Computed values

r2SCAN + transition-state theory with r2SCAN vibrations gives CaSi in Cmcm (0.2 at.% excess Ca) (remark: this method missed its lab check on diffusion in compounds; uses lower magnetic states in which it wasn't relaxed; a lower path may exist) an E_a(Ca, ∥ c, 300 °C) for net transport, non-tracer of 1.46 eV, a log10 of the mass-transport (non-tracer) diffusion coefficient of Ca along the c axis in cm²/s at 100 °C of -27.6, a log10 of the mass-transport (non-tracer) diffusion coefficient of Ca along the c axis in cm²/s at 300 °C of -19.9, a log10 of the mass-transport (non-tracer) diffusion coefficient of Ca along the c axis in cm²/s at 400 °C of -18.1, an Arrhenius pre-exponential term for net Ca transport diffusivity along [001], not tracer diffusivity of 8e-08 cm²/s and a ΔV* for Ca diffusion ∥ c (net transport, not tracer) of -0.77 atomic volumes.